First-principles data

clean Pt(111), surface Pt atom (bonded to 9 Pt, and to Si of the adsorbate; 0.1 Å above the adsorbate-free surface's top heavy atom; one of 2 alike) beside reacted SiH2I2 (split into SiH (on Pt), H (on Pt) and 2 × I (on Pt)), coverage 0.94 per nm² by PBEsol ΔSCF on r²SCAN+rVV10 geometries (remark: its lab check passed, but had no case like this; other products may be lower) => Pt 4f7/2 binding energy (referenced to the Fermi level, calibrated to one measured line) 71.29 eV, ΔBE(Pt 4f7/2) vs. the substrate peak 0.23 eV